First-principles data

Calculations on LaZrPt2Ge2 (space group P-3m1, No. 164) with vdW-DF2 yield a theoretical band-gap energy of 0.00 eV.

With mBJ, we obtain for Na4ZnP2 (space group R-3m, No. 166) a theoretical band-gap energy of 2.25 eV.

With HSE06, we obtain for LaFeSe3 (space group Pnma, No. 62) (spins ferromagnetic) a theoretical band-gap energy of 0.00 eV.

With BEEF-vdW, we obtain for LiLa2OsO6 (space group P2_1/c, No. 14) a theoretical band-gap energy of 0.38 eV.

With HSE06, we obtain for Zr2CrWTa4C8 (space group P-1, No. 2) a theoretical band-gap energy of 0.00 eV.

Calculations on Ni2W2Si3Ge (space group P4mm) with r2SCAN yield a theoretical band-gap energy of 0.00 eV.

With HSE06, we obtain for PbCu2O3 (space group Cmmm, No. 65) (on the lattice of CaCu2O3) a theoretical band-gap energy of 0.00 eV.

With N12-SX, we obtain for In5GaSe6 (space group Cm, No. 8) (-1% biaxial strain in the (001) plane) a theoretical band-gap energy of 1.53 eV.

With optB88-vdW, we obtain for LaMnTiPb2 (space group I-4m2, No. 119) (remark: not the ground state; doubtful) a theoretical band-gap energy of 0.00 eV.

Calculations on PbHg4Te5 (space group I-4m2, No. 119) with r2SCAN yield a theoretical band-gap energy of 0.28 eV.

Calculations on IrSbTe (space group Pmn2_1, No. 31) (on the lattice of IrAsTe) with HSE06 yield a theoretical band-gap energy of 0.75 eV.

With PBEsol, we obtain for Ga5N3As2 (space group I4/mmm, No. 139) a theoretical band-gap energy of 0.00 eV.

Calculations on monoclinic sodium nickel oxide with r2SCAN+rVV10 (remark: doubtful: the gap is so narrow that the bands may be crossed or inverted) yield a theoretical band-gap energy of 0.12 eV.

Calculations on LaIrPb2 (space group Cmcm, No. 63) with r2SCAN yield a theoretical band-gap energy of 0.00 eV.

With SOGGA, we obtain for RbKCuAs (space group P2_1/m, No. 11) a theoretical band-gap energy of 0.95 eV.

Calculations on Ti3Fe4In (space group P4/mmm, No. 123) with r2SCAN yield a theoretical band-gap energy of 0.00 eV.

With HSE06, we obtain for L12 ScPd3 (space group Pm-3m) a theoretical band-gap energy of 0.00 eV.

With HSE06, we obtain for Cs2GeClBr3 (space group Immm, No. 71) (-1% biaxial strain in the (001) plane) a theoretical band-gap energy of 1.86 eV.

Calculations on Pd2AgAuZn (space group Cmcm) with HSE12s yield a theoretical band-gap energy of 0.00 eV.

With mBEEF, we obtain for V2MnRu3 (space group P4/mmm, No. 123) (remark: not the ground state) a theoretical band-gap energy of 0.00 eV.

Calculations on NaAu3ZrTe4 (space group P-42m, No. 111) with HSE06 yield a theoretical band-gap energy of 1.44 eV.

Calculations on CoPtNi3Al5 (space group I4/mmm) with OFR2 yield a theoretical band-gap energy of 0.00 eV.

With HSE06, we obtain for Hg2PbS3 (space group P-3m1, No. 164) a theoretical band-gap energy of 0.00 eV.

Calculations on La2GeCl2 (space group R-3m, No. 166) (+0.8% biaxial strain in the (0001) plane) with rSCAN yield a theoretical band-gap energy of 0.66 eV.

With PBEsol, we obtain for BeSnPSb (space group Cc, No. 9) a theoretical band-gap energy of 0.00 eV.

Calculations on SrGa6 (space group Pm-3m, No. 221) with HSE06 yield a theoretical band-gap energy of 0.00 eV.

With HSE06, we obtain for CdScPdNi (space group F-43m, No. 216) a theoretical band-gap energy of 0.00 eV.

Calculations on FeMg6Ge2 (space group P-62m) with HSE06 yield a theoretical band-gap energy of 0.00 eV.

Calculations on C17H15NO4 (space group P1, No. 1) (+1% biaxial strain in the (001) plane) with LDA yield a theoretical band-gap energy of 2.17 eV.

Calculations on In7GaSe4S4 (space group P3m1, No. 156) with rev-vdW-DF2 yield a theoretical band-gap energy of 0.42 eV.

Calculations on Ti3Al (space group P63/mmc) with r2SCAN-L yield a theoretical band-gap energy of 0.00 eV. Measurements on it find a band gap of 0 eV (metallic, no gap).

Calculations on Pt2P (space group P4/mmm, No. 123) with SCAN+rVV10 yield a theoretical band-gap energy of 0.00 eV.